Computed values

r2SCAN run on SmPdTl (P6̄2m) finished: partial DOS of Sm 5d states at E_F per eV and Sm atom = 0.94, partial DOS of Pd 4d states at E_F per eV and Pd atom = 0.20, partial DOS of Tl 6s states at E_F per eV and Tl atom = 0.033, partial DOS of Tl 6p states at E_F per eV and Tl atom = 0.83
r2SCAN run on MnPd2Au9 (P4/mmm) finished: partial DOS of Mn 3d states at E_F per eV and Mn atom = 0.23, partial DOS of Pd 4d states at E_F per eV and Pd atom = 0.22, partial DOS of Au 5d states at E_F per eV and Au atom = 0.11
r2SCAN run on YMg₄Pd₁₅ (P4/mmm) finished: partial DOS of Y 4d states at E_F per eV and Y atom = 0.51, partial DOS of Pd 4d states at E_F per eV and Pd atom = 0.90
r2SCAN run on Fe₃Al₂Ge₃ (P1̄) finished: partial DOS of Fe 3d states at E_F per eV and Fe atom = 0.15, partial DOS of Al 3p states at E_F per eV and Al atom = 0.033, partial DOS of Ge 4s states at E_F per eV and Ge atom = 0.004, partial DOS of Ge 4p states at E_F per eV and Ge atom = 0.035
r2SCAN run on Pt₄CuZn₈ (Pmm2) finished: partial DOS of Pt 5d states at E_F per eV and Pt atom = 0.17, partial DOS of Cu 3d states at E_F per eV and Cu atom = 0.069, partial DOS of Zn 3d states at E_F per eV and Zn atom = 0.006
r2SCAN run on BaNi₄As₃ (P4/mmm) finished: partial DOS of Ba 5d states at E_F per eV and Ba atom = 0.25, partial DOS of Ni 3d states at E_F per eV and Ni atom = 0.74, partial DOS of As 4s states at E_F per eV and As atom = 0.028, partial DOS of As 4p states at E_F per eV and As atom = 0.43
r2SCAN run on La3RhSn3Ge2 (P-62m) finished: partial DOS of La 5d states at E_F per eV and La atom = 0.77, partial DOS of La 4f states at E_F per eV and La atom = 0.11, partial DOS of Rh 4d states at E_F per eV and Rh atom = 1.12, partial DOS of Sn 5s states at E_F per eV and Sn atom = 0.14, partial DOS of Sn 5p states at E_F per eV and Sn atom = 0.33, partial DOS of Ge 4s states at E_F per eV and Ge atom = 0.048
r2SCAN run on LaCoGe (Pnma) finished: partial DOS of La 5d states at E_F per eV and La atom = 0.29, partial DOS of La 4f states at E_F per eV and La atom = 0.075, partial DOS of Co 3d states at E_F per eV and Co atom = 0.66, partial DOS of Ge 4s states at E_F per eV and Ge atom = 0.015, partial DOS of Ge 4p states at E_F per eV and Ge atom = 0.25
r2SCAN run on TiCuSi (P-62m) finished: partial DOS of Ti 3d states at E_F per eV and Ti atom = 0.59, partial DOS of Cu 3d states at E_F per eV and Cu atom = 0.048, partial DOS of Si 3p states at E_F per eV and Si atom = 0.058
r2SCAN run on HfPd5In4 (P4/mmm) finished: partial DOS of Hf 5d states at E_F per eV and Hf atom = 0.65, partial DOS of Pd 4d states at E_F per eV and Pd atom = 0.19, partial DOS of In 5s states at E_F per eV and In atom = 0.086, partial DOS of In 5p states at E_F per eV and In atom = 0.32
r2SCAN run on Hf₃GeN (Cmcm) finished: partial DOS of Hf 5d states at E_F per eV and Hf atom = 0.57, partial DOS of Ge 4s states at E_F per eV and Ge atom = 0.011, partial DOS of Ge 4p states at E_F per eV and Ge atom = 0.14, partial DOS of N 2p states at E_F per eV and N atom = 0.061
r2SCAN run on MnIrAl₂ (I4/mmm) finished: partial DOS of Mn 3d states at E_F per eV and Mn atom = 0.59, partial DOS of Ir 5d states at E_F per eV and Ir atom = 0.30, partial DOS of Al 3p states at E_F per eV and Al atom = 0.13